Simulation summary

Task: estimate the MACE-MPA-0 (machine-learned potential) result for B$_{2}$NP (Cm).
Answer: volume 9 Å³ per atom

Q: What does HSE06@PBE give for SnGe2N4 (Imma) (+1.5% biaxial strain in the (001) plane)?
A: The theoretical energy band gap is 1.3 eV.

Task: estimate the PET-OMAD-S+D3(BJ) (machine-learned potential) result for GeHf$_{2}$N$_{4}$ (P2$_{1}$/m).
Answer: volume 14 Å³ per atom

Task: estimate the AM05 result for Sn$_{2}$Ni$_{3}$Sb$_{2}$ (Cm) (remark: doubtful: it includes the strain energy of another functional's geometry).
Answer: heat of formation -0.3 eV atom⁻¹